Computed values

r²SCAN gives a Ga atom (bonded to 5 O; 3.69 Å from the defect) at an O vacancy (charge 0; the missing O was bonded to 3 In and 1 Ga; nearest metals In at 1.5 Å, In at 2.1 Å, Ga at 2.5 Å, In at 2.8 Å and Ga at 3.5 Å) in am-InGaZnO4 (remark: not checked against measurements; a learned potential made the glass; with the core hole its sign may differ) an initial-state gallium 1s core-electron binding energy minus its mean value in the film without defects of 0.38 eV and a ΔEB(Ga 1s, initial state) with respect to the same site in the defect-free cell of -0.10 eV.